Mg3ZnO4 (Pm-3m), +1% biaxial strain parallel to (001)
functional: PET-MAD-S 1.6 (machine-learned potential)
strain energy per atom: 1.792 meV per atom
mean biaxial stress (tension positive): 2.966 GPa

strontium selenate (SrSeO4) (I41/a), -0.75% biaxial strain parallel to (001)
functional: DFT-PBEsol
strain energy per atom: 0.712 meV per atom
mean biaxial stress (tension positive): -1.122 GPa

ScGaZnO4 (R3m), +0.75% biaxial strain parallel to (0001)
functional: MS-PBEl
strain energy per atom: 0.894 meV per atom
mean biaxial stress (tension positive): 1.988 GPa

CaAlGa3O7 (P1), +2% uniaxial deformation along [010]
functional: DFT-r2SCAN
strain energy per atom: 1.185 meV per atom
σ (uniaxial, tension positive): 1.457 GPa